First-principles data

At the PBE level, the neutral v_Mg defect in MgAl₂ intermetallic [Cmcm] (36-atom cell) shows a DOS within ~0.4 eV of E_F of 0.436 states/eV per atom.

According to LDA, the Zn_Al defect in AlCu intermetallic [R3̄m] (1 in 16) has a DOS within ~0.4 eV of E_F of 0.317 states/eV per atom.